Crystal	Case	Functional	Remark	Result
solid Cr(C7H5F3)(C7H5N) (C7H5F3 has SMILES FC(F)(F)c1ccccc1, C7H5N has SMILES N#Cc1ccccc1)	4 formula units per primitive cell of the P21/c molecular crystal	rev-vdW-DF2	this method missed its lab check on differences between like compounds; this functional's sublimation energies depend on the pseudopotentials	sublimation energy excluding zero-point and thermal contributions 113.8 kJ mol⁻¹; molar enthalpy of sublimation at T = 298 K 108.4 kJ mol⁻¹; negative of the intermolecular lattice energy 118.9 kJ mol⁻¹; single-molecule energy change on optimisation in vacuo from the solid-state geometry -5.1 kJ mol⁻¹
sublimation Ga2(NHtBu)2(NMe2)4(s) → Ga2(NHtBu)2(NMe2)4(g)	molecular crystal, sp. gr. P21/c, Z(primitive) = 2, assumed isotypic with the Al analogue	r²SCAN-D4//rev-vdW-DF2	the same calculation in rev-vdW-DF2 missed its lab check on differences between like compounds	sublimation energy excluding zero-point and thermal contributions 127.2 kJ mol⁻¹; ΔH_subl at 298 K (est., static energy less 2RT) 122.2 kJ mol⁻¹; D4 dispersion correction to the static sublimation energy 86.8 kJ mol⁻¹
sublimation 1/2 Y2(C2H12B2N)6(s) → YB6C6H36N3(g) (C2H12B2N has SMILES [BH3-][N+]([BH3-])(C)C)	Pna2_1 molecular solid, Z = 4	r²SCAN+rVV10//rev-vdW-DF2	the same calculation in rev-vdW-DF2 missed its lab check on differences between like compounds	sublimation energy excluding zero-point and thermal contributions 116.5 kJ mol⁻¹; ΔH_subl at 298 K (est., static energy less 2RT) 111.5 kJ mol⁻¹
solid Eu(C4H14NSi2)3(thf)2 (C4H14NSi2 has SMILES C[SiH](C)[N-][SiH](C)C)	4 formula units per primitive cell of the P21/c molecular crystal	r²SCAN+rVV10//rev-vdW-DF2	the same calculation in rev-vdW-DF2 missed its lab check on differences between like compounds	sublimation energy excluding zero-point and thermal contributions 170.8 kJ mol⁻¹; ΔH_subl at 298 K (est., static energy less 2RT) 165.8 kJ mol⁻¹